orthorhombic Hf3ZrO8 (Pmm2), uniaxial strain ε = +2% along [010] by SevenNet-l3i5 (machine-learned potential) → energy relative to the unstrained cell 2.726 meV/atom, uniaxial stress, positive in tension 3.830 GPa
monoclinic SnGe2Se3 (C2/m), under biaxial strain of +0.75% in the (010) plane by DFT-PBE → longest distance from Sn to its first shell of neighbours 3.097 Å, strain normal to the (010) plane -0.393 %
orthorhombic MgZnO2 (Pmn2_1), +1% (001) biaxial strain, out-of-plane dimension fixed by SevenNet-l3i5 (machine-learned potential) → energy relative to the unstrained cell 2.050 meV/atom, mean in-plane stress, positive in tension 2.505 GPa
half-Heusler HfPtGe (F-43m) by DFT (LDA) → energy of formation -1.00 eV per atom
HfZrSn2S8, sheet by DFT (LDA) → electron affinity 6.52 eV
cubic Cr3CuN (Pm-3m) by DFT-PBEsol → energy of formation -0.16 eV per atom
cubic Mg3CuO4 (Pm-3m) by SevenNet-0 (machine-learned potential) (remark: without LO-TO splitting) → top optical phonon 461 cm⁻¹
tetragonal GeSi4C5 (I-4m2), uniaxial strain ε = +1.2% along [110] by PET-OMat-S+D3(BJ) (machine-learned potential) → volume 10.6 Å³ per atom
CsTiOSe (Pmm2) by DFT-PBE → density of states within about 0.2 eV of the Fermi level 0.461 states/eV per atom, mean Fermi velocity 1.804 10⁵ m/s, spin polarisation near the Fermi level 90.45 %, largest spin moment on one atom 0.767 μB
tetragonal CsV2P2 (I4/mmm) by DFT-PBE → density of states within about 0.2 eV of the Fermi level 0.935 states/eV per atom
rhombohedral ScInN2 (R-3m), under biaxial strain of -2% in the (0001) plane by DFT-PBE → volume 11.9 Å³ per atom
η-Cu2In (P63/mmc), at 2.5 GPa by DFT-PBEsol → calculated band gap 0.00 eV
trigonal Cd4TeSSe2 (P3m1) by Stillinger-Weber (force field) → volume 28.4 Å³ per atom
GaAl3B2N6 (P3m1) by DFT-PBEsol → lattice constant a 2.959 Å, lattice constant c 14.47 Å, density 3.880 g/cm³, mean distance to the nearest neighbour 1.728 Å, shortest distance from Al to its first shell of neighbours 1.836 Å, longest distance from Al to its first shell of neighbours 1.894 Å
trigonal platinum diantimonide (P-3m1) by DFT (LDA) → bulk modulus 88 GPa
rhombohedral Mg2Zn3S5 (R3m), under biaxial strain of +3% in the (0001) plane by DFT-PBE → hole mass (harmonic mean over directions) 0.683 m_e